Computed values

RhCd2 (space group P4/mmm), -0.8% biaxial strain in the (001) plane / WC / lowest optical phonon at the zone centre (negative if imaginary) 86.78 cm⁻¹